DFT results

crystal & space group & method & result \\
\hline
Li$_{15}$Cu$_8$Si$_8$ & R-3m, no. 166 & r2SCAN meta-GGA & V/N 12.2 Å3/atom \\
Th$_3$Al$_3$Si & Imm2, no. 44 & r2SCAN meta-GGA & net magnetization 0.00 Bohr magnetons per atom \\
SeBr$_2$Cl$_2$ & I-42m, no. 121 & r2SCAN+rVV10 & formation enthalpy -0.33 eV/atom \\
HfBeB & I41md & anisotropic Eliashberg theory in PBEsol & superconducting transition temperature from anisotropic Eliashberg theory 1.2 K \\